Simulation summary

Crystal	System	Method	Remark	ΔE$_{rxn}$ per molecule (vs uncoated surface + gas, negative if favourable) [eV]	Energy change per unit area on reaction of the gas with the uncoated surface (negative if energy is released) [eV/nm²]	Work function of the bare surface [eV]
clean NiAl(110)	ordered monolayer of the phosphonic acid C10H6F17O3P (R-PO(OH)2 → RPO3H* + ½ H2, R = 1H,1H,2H,2H-perfluorodecyl), packing density 2.47 molecules/nm², 2 per supercell	rev-vdW-DF2	not checked against measurements	-2.86	-7.1	4.89